We ran DFT (r2SCAN) on grain boundary diffusion of B along the Σ5 (310)[001] symmetric tilt grain boundary in fcc Rh (remark: this method missed its lab check) and found that its segregation energy, E_seg, with respect to the most stable bulk site in Rh (negative for attraction) is -1.08 eV.